PBEsol on r²SCAN geometries predicts that the mean line of the regular Ta atoms 3 to 5.5 Å from the metal in the amorphous Ta2O5 in a stack of Ta2O5 (amorphous) contacted on both sides by TiN(001) (remark: one small model of the interface) has an atom-to-atom standard deviation σ of the Ta 4f chemical shift (initial state) of 0.30 eV.